monoclinic Ge2HfO8Zr (Pm)
functional: GGA-PBEsol
remark: doubtful: it includes the strain energy of another functional's geometry
formation energy: -2.56 eV per atom

orthorhombic GaInN4Sc2 (Pmm2)
functional: rSCAN
remark: doubtful: it includes the strain energy of another functional's geometry
formation energy: -1.07 eV per atom

orthorhombic B2Ga2PSb3 (Fmm2)
functional: PET-OMat-S (machine-learned potential)
formation energy: 0.18 eV per atom

orthorhombic NiTh (Pnma)
functional: GGA-PBEsol
formation energy: -0.42 eV per atom

orthorhombic AgW4 (Fmmm)
functional: PET-OMat-S (machine-learned potential)
formation energy: 0.26 eV per atom

monoclinic SSe7W4 (Cm)
functional: DFT-LDA
remark: doubtful: it includes the strain energy of another functional's geometry
formation energy: -0.59 eV per atom

orthorhombic O8SnW3 (Immm)
functional: GGA-PBEsol
formation energy: -1.80 eV per atom

orthorhombic NbSb2Ta (Imm2)
functional: GGA-PBE
remark: doubtful: it includes the strain energy of another functional's geometry
formation energy: 0.03 eV per atom

NbSeSBr2 (P-1), sheet, 1 layer
functional: DFT-LDA
remark: doubtful: it includes the strain energy of another functional's geometry
formation energy: -1.08 eV per atom

tetragonal KNa2S4Sb (I-42m)
functional: r²SCAN+D3(BJ)
remark: doubtful: it includes the strain energy of another functional's geometry
formation energy: -1.07 eV per atom

HfTaSe4 (P2/m)
functional: DFT-LDA
formation energy: -1.06 eV per atom

rhombohedral MoPtSe6Sn (R3), two-dimensional (2D) nanosheet, layer count 1
functional: r²SCAN+rVV10
remark: doubtful: it includes the strain energy of another functional's geometry
formation energy: -0.29 eV per atom

HfZr (R-3m)
functional: GGA-PBE
formation energy: 0.07 eV per atom

orthorhombic AgBiK2 (Cmcm)
functional: GGA-PBEsol
formation energy: -0.33 eV per atom

TaMoN (P4/nmm)
functional: vdW-DF2
formation energy: -0.83 eV per atom

rhombohedral Bi2GeI2 (R-3m)
functional: DFT-LDA
formation energy: -0.32 eV per atom

Hf2S4Se3TeZr2, two-dimensional (2D) nanosheet
functional: GGA-PBEsol
formation energy: -1.39 eV per atom

monoclinic C3Hf4N3Ti2 (C2/m)
functional: GGA-PBE
remark: doubtful: it includes the strain energy of another functional's geometry
formation energy: -1.43 eV per atom

Bi3GeSb3Se12Sn2, two-dimensional (2D) nanosheet
functional: revPBE
remark: doubtful: it includes the strain energy of another functional's geometry
formation energy: -0.28 eV per atom

PbSi3Ge4 (P-43m)
functional: PET-OMAD-S (machine-learned potential)
formation energy: 0.14 eV per atom

monoclinic Cl8HfZr (P2)
functional: optB88-vdW
formation energy: -2.13 eV per atom

vacancy-ordered double perovskite cesium hexachloroplatinate(IV)
functional: r2SCAN meta-GGA
formation energy: -1.51 eV per atom

monoclinic CIY (C2/m)
functional: DFT-LDA
remark: doubtful: it includes the strain energy of another functional's geometry
formation energy: -1.11 eV per atom

trigonal Ca2ClSb (P3m1)
functional: PBE+D3
remark: doubtful: it includes the strain energy of another functional's geometry
formation energy: -1.53 eV per atom